Computed values

non-crystalline SiO2 with 4.1 surface OH groups per square nanometer, tetrakis(dimethylamido)hafnium adsorbed on a full inhibitor layer of tris(dimethylamino)(methyl)silane (bound by SiMe(NMe2)3 + H* → SiC5H15N2* + C2H7N; 1.4 per nm²), less one molecule per cell,, 1.45 nm² cell, gas at 10 Pa by transition-state theory on ωB97M-V//r²SCAN+rVV10 (remark: not checked against measurements; one patch of a glass that a learned potential made; the slab has a lower form; with estimated vibrations) -> log10 of the equilibrium fractional coverage of the molecular (non-dissociated) precursor state at 250 °C, ignoring its reactions -4.0